Computed values

## HfMgAs₂ in I4̄2d, #122
rVV10 results
formation energy: -0.49 eV/atom

## NiPb₂N₂ in I4/mmm, #139
GGA-PBEsol results
formation energy: 0.57 eV/atom

## TaHf in C2/m, #12
MACE-MPA-0 (machine-learned potential) results
formation energy: 0.11 eV/atom

## HgCl in I4/mmm
rev-vdW-DF2 results
formation energy: -0.62 eV/atom
experimental value: formation enthalpy -265.22 kJ/mol for Hg2Cl2 (298 K)

## Pb₂Sb₂Te₅ in Cm, #8
GGA-PBE results
remark: doubtful: it includes the strain energy of another functional's geometry
formation energy: -0.18 eV/atom

## MoTi₂CN₂ in P3m1, #156
GGA-PBE results
remark: doubtful: it includes the strain energy of another functional's geometry
formation energy: -1.06 eV/atom

## WZrS₄ in P2/m, #10
rVV10 results
formation energy: -1.09 eV/atom

## ZrO2 in P42/nmc
r²SCAN results
remark: doubtful: it includes the strain energy of another functional's geometry
formation energy: -3.74 eV/atom
experimental value: ZrO2 (α, monoclinic, P21/c): formation enthalpy -263.04 kcal/mol (single crystal, 298.15 K)

## Ti₄Cu₃O₁₂ in Im3̄, #204
WC results
remark: doubtful: it includes the strain energy of another functional's geometry
formation energy: -2.19 eV/atom

## rock-salt YN in Fm-3m
PBEsol+SOC results
remark: doubtful: it includes the strain energy of another functional's geometry
formation energy: -1.88 eV/atom
experimental value: formation enthalpy -1.55 eV/atom (fcc, 298 K)

## Ru₂TiWO₈ in P2/m, #10
r²SCAN results
formation energy: -1.92 eV/atom

## Zn2BVO6 in R3
rev-vdW-DF2 results
remark: doubtful: it includes the strain energy of another functional's geometry
formation energy: -2.07 eV/atom

## AlGa₂Sb₃ in P3m1, #156
PET-MAD-S 1.6 (machine-learned potential) results
formation energy: -0.24 eV/atom

## ψ-In₂Au₃
GGA-PBEsol results
formation energy: -0.17 eV/atom

## SrRuS3 in Imma
MACE-MPA-0 (machine-learned potential) results
remark: doubtful: it relaxed to a cell whose proportions differ from the given one's by over 8%
formation energy: -0.78 eV/atom

## Al₆TaTi in Cmmm, #65
rev-vdW-DF2 results
remark: doubtful: it includes the strain energy of another functional's geometry
formation energy: -0.36 eV/atom

## V₂ZrN₃ in P3̄m1, #164
PET-OMat-S (machine-learned potential) results
formation energy: -1.22 eV/atom

## AgGaSSe in R3m
optB88-vdW results
formation energy: -0.11 eV/atom

## In4P2AsSb in Pmm2
GGA-PBE results
formation energy: -0.18 eV/atom

## V₃HfO₈ in P2/m, #10
LDA results
formation energy: -3.15 eV/atom

## HfMgSi in P6₃/mmc, #194
WC results
formation energy: -0.20 eV/atom

## CoHfGe in Pnma, #62
GGA-PBE results
formation energy: -0.67 eV/atom

## TiSiO4 in C2
r²SCAN results
formation energy: -3.08 eV/atom

## HgSnSTe in P4/mmm
GGA-PBEsol results
formation energy: -0.21 eV/atom